Calculated properties

[r²SCAN+rVV10 with independent particles and r²SCAN+rVV10's gap, where absorption reaches 1 per μm] SnSbBr in P3m1 (remark: by direct transitions alone, 0.20 eV above the indirect gap): optical absorption edge taken at α = 1 μm⁻¹ = 1.37 eV